Calculated properties

An O atom (bonded to C, and to Hf of the surface) of intact adsorbed CoCp(CO)2 on fluorinated (-111) facet of m-HfO2 (θ_F = 18.3 nm⁻²) (at a coverage of 0.76/nm²) was studied in HSE06 ΔSCF on r2SCAN+rVV10 geometries (remark: not checked against measurements; the surface is metastable, as it has a lower form; a bond of the surface opens), where its core-level O 1s binding-energy shift (relative to O bonded to C in gaseous CoCp(CO)2) equals 0.51 eV.

Within HSE06 ΔSCF on r2SCAN+rVV10 geometries, an O atom (in C7H6O; bonded to C, and to Si of the surface) of reacted benzaldehyde (turned into C8H9O (with CH3 from the slab, on Si)) on amorphous SiO2 with 2.1 OSiMe3 and 2.1 OH per nm² (coverage 0.69 per nm²) (remark: not checked against measurements; one small patch, and a learned potential made the glass; the surface is metastable, as it has a lower form; other products may be lower) is found to have a core-level O 1s binding-energy shift (relative to O bonded to C in gaseous benzaldehyde) of -0.64 eV.

Li on Ga's site next to Mn on Ga's site in wurtzite GaN (P63mc) (charge -2, Cs symmetry, local vibrational mode: the highest of 8, mostly of atoms other than the defect's Li) was studied in PBEsol at r2SCAN's lattice (remark: may lie within the host's longitudinal optical band), where its harmonic vibrational wavenumber equals 728 cm^-1.

The reaction O-H* + Si2Cl6 → O-Si(SiCl3)Cl2* + HCl (first ligand exchange; SiCl3 = trichlorosilyl) on Ge(100)-(2×1), with one OH and one H on each dimer, and every OH on the same side of the row (1.28 nm² cell) was studied in r2SCAN+rVV10, where its new Si-O bond length in the product equals 1.59 Å.

Within optB88-vdW//rev-vdW-DF2, the reaction NiCp2* → Ni(Cp)* + (Cp)* on Ni/Si-terminated NiSi(111) precovered with 3.9 I per nm² (1.54 nm² surface supercell) (remark: the same calculation in rev-vdW-DF2 missed its lab check on clean surfaces' barriers; the layer rearranges into a higher form than its reference, and a lower one may exist; any barrier to entering the layer is left out; DFT didn't follow the whole path) is found to have an apparent activation barrier, referenced to the gas-phase reactant of -0.32 eV.

Within r²SCAN, an In atom (bonded to 6 O; 2.15 Å from the defect) at an O vacancy (charge +2; the missing O was bonded to 1 In and 2 Ga; nearest metals Ga at 2.1 Å, In at 2.1 Å, Ga at 2.2 Å, Ga at 2.6 Å and Ga at 3.4 Å) in a-InGaO (In:Ga = 1:2) (remark: not checked against measurements; a learned potential made the glass; without the cell's charged background, about 0.2 eV higher per unit of positive charge; with the core hole its sign may differ) is found to have an initial-state In 1s core-level shift (CLS) from the mean In binding energy in the defect-free film of 0.20 eV and an initial-state indium 1s core-electron binding energy minus that of the same atom without the defect of 0.14 eV.

the gas-phase dissociative electron attachment e⁻ + OsOCl4 → OsCl4 + O⁻ was studied in CCSD(T)//ωB97X-D3(BJ) (remark: not checked against measurements; some of this molecule's thresholds have a large triples correction; a ground state's spin is unsure), where its thermodynamic threshold (T = 0 K) equals 3.41 eV.

An O atom (bonded to 1 In, 1 Ga and 2 Zn; 3.23 Å from the defect) at an O vacancy (charge 0; the missing O was bonded to 2 In and 2 Zn; nearest metals Zn at 1.8 Å, In at 1.9 Å, Zn at 2.1 Å, In at 2.4 Å and Ga at 3.4 Å) in amorphous oxide with a metal composition of In:Ga:Zn = 4:2:3 was studied in HSE06 on r2SCAN geometries (remark: such values missed their lab check; a learned potential made the glass), where its ¹⁷O C_Q equals -2.30 MHz.

Within ωB97X-D3(BJ), the pre-reaction complex of the gas-phase protolysis AlCl3 + HBr → AlBrCl2 + HCl (multiplicity: singlet) is found to have a S_rel (298 K, 1 bar, separated reactants as zero) of -113.2 J/(mol K) and a Hirshfeld fragment charge (first reactant) of -0.29 e.

an O-vacancy–H complex, i.e. one H sitting in V_O, in a-In2O3 (150 atoms per supercell) (q = +1, μ₃-H with r(In–H) = 2.07, 2.12, 2.34 Å and shortest r(O···H) = 2.47 Å) was studied in r²SCAN (remark: a learned potential made the glass; this method's wavenumbers just missed their lab check), where its highest H vibrational frequency in the harmonic approximation equals 988 cm^-1 and its net Bader charge of H equals -0.51 e.

Within CCSD(T)//ωB97X-D3(BJ), gaseous MgCp(SMe) (name: (cyclopentadienyl)(methanethiolato)magnesium) (remark: not checked against measurements) is found to have a vertical ionization potential of 8.34 eV, an adiabatic IE of 8.13 eV, an adiabatic electron affinity (AEA) of 0.30 eV and a negative-ion vertical detachment energy of 1.04 eV.

NO at bare θ-TaN(0001) with Ta termination (intact molecule, surface coverage 1.12 nm^-2) was studied in rev-vdW-DF2 (remark: the same calculation in r2SCAN+rVV10 missed its lab check; the surface is metastable, as it has a lower form; at best metastable, as a reacted form is lower in r2SCAN+rVV10), where its adsorbate binding energy E_b (more negative = stronger binding) equals -4.70 eV.

Within ωB97M-V//ωB97X-D3(BJ), the gas-phase oxidative addition Ru(acac)2(CO) + CH3CH2I → Ru(C2H5)(acac)2I(CO) (acac: acetylacetonate) (remark: this method missed its lab check on transition metals' reaction enthalpies; the path may end in a higher isomer of the product) is found to have an enthalpy change from reactants to products at 298 K of 27.0 kJ mol⁻¹, a Δ_rG(100 °C, 1 bar) of 98.5 kJ mol⁻¹, a Δ_rG(200 °C, 1 bar) of 117.9 kJ mol⁻¹, a Δ_rG(300 °C, 1 bar) of 137.2 kJ mol⁻¹ and a Δ_rG(400 °C, 1 bar) of 156.4 kJ mol⁻¹.

An In atom (bonded to 6 O at 2.03 to 2.52 Å) in amorphous oxide with a metal composition of In:Ga:Zn = 5:1:6 (melt-quench model no. 7, without defects) was studied in LAK on r2SCAN geometries (remark: such values missed their lab check, which had only other elements; a learned potential made the glass), where its ¹¹⁵In NQCC (C_Q) equals 219 MHz.

Within r2SCAN ΔSCF on HSE06+D3(BJ) geometries, a Hf atom (bonded to 6 O at 1.97 to 2.48 Å; 4.8 Å from the defect's centre; 3.5 Å into the amorphous HfO2 from the interface) at an O vacancy with added H (charge +3; 0.9 Å into the amorphous HfO2 from the interface) in a stack of a-HfO2 on monolayer WSe2 (remark: atoms' shifts narrowly missed their lab check; one small model of the interface; includes a wider rearrangement of the stack; an unsure alignment; atoms move off their sites; the passivant doesn't stay bonded at the defect; the frozen core made Hf's shifts 21% too large in test molecules) is found to have a ΔE_B(Hf 4f) referenced to the average line position inside the a-HfO2 layer without the defect of 0.44 eV.

Within r2SCAN+rVV10, a free-standing (001) slab of polar orthorhombic (Pca21) Hf0.5Zr0.5O2 with 6 cation layers (polar axis c, Hf and Zr in alternate planes, with 2 × (O added as a peroxide) on each face per 26 Å² cell, faces named by its polarization as cut) (remark: not checked against measurements; the film left that phase as it relaxed, and what it became depends on the search) is found to have a surface excess stress per side of the slab, parallel to the 5.04 Å cell axis (negative if compressive) of -2.04 N/m, a surface excess stress per side of the slab, at right angles to the 5.04 Å cell axis (negative if compressive) of 2.80 N/m and an absolute excess shear stress per surface along the 5.04 Å lattice vector of 2.38 N/m.